## CdHgZn2Te4 in P3m1, no. 156
PET-OMAD-S+D3(BJ) (machine-learned potential) results
frequency of the lowest Γ-point optical mode (negative values denote imaginary frequencies): 18.21 1/cm

## Ga4AlPAs4 in R3m, no. 160
r2SCAN results
frequency of the lowest Γ-point optical mode (negative values denote imaginary frequencies): 48.52 1/cm